crystal  space group  method  result
Na₆OTe₂  P3̄m1  r²SCAN  hole mass (in the ab plane) 1.5 m_e; hole mass (along c) 1.7 m_e
TbTmMgS₄  Imma  r²SCAN  hole mass (along b) 1.2 m_e; hole mass (along c) 1.2 m_e; hole mass (along a) 1.3 m_e
C₈H₈OS  P2₁/c  r2SCAN+rVV10  hole mass (at 9° from a) 6.0 m_e; hole mass (at 9° from the normal to the ab plane) 6.8 m_e; hole mass (along b) 10 m_e
BaCuScSe₃  Cmcm  r²SCAN  hole mass (along a) 0.32 m_e; hole mass (along c) 0.94 m_e; hole mass (along b) 1.6 m_e
RbAcTa₂O₇  P4/mmm  r²SCAN  hole mass (in the ab plane) 1.6 m_e
Pd₃P₂Se₆S₂  P3̄m1  r2SCAN+rVV10  hole mass (in the ab plane) 1.8 m_e; hole mass (along c) 1.9 m_e
ScThI₆  P3̄1m  r2SCAN+rVV10  hole mass (in the ab plane) 12 m_e; hole mass (along c) 2.0 m_e
C₄H₄N₄O₂  Pccn  r2SCAN+rVV10  hole mass (along a) 3.0 m_e; hole mass (along b) 13 m_e; hole mass (along c) 28 m_e